## barytocalcite barium calcium carbonate, Ca on the Ba site (CaBa)
r2SCAN with HSE06 band edges results
unpaired electrons (charge +1): 1
unpaired electrons (charge 0): 0.00
unpaired electrons (charge -2): 0.00
unpaired electrons (charge -4): 0.00